First-principles data

We ran DFT (r2SCAN) on CeNi3B2 (P6/mmm) and found that its volume is 11.3 A^3/atom. We ran HSEsol on tetragonal Al8Cu (I4/mmm) (biaxial ε_∥ = +1%, (001) plane) and found that its N(E) within ~0.2 eV of E_F is 0.289 states/eV per atom, its strain energy is 2.140 meV per atom and its mean in-plane normal stress in the tension-positive convention is 2.161 GPa.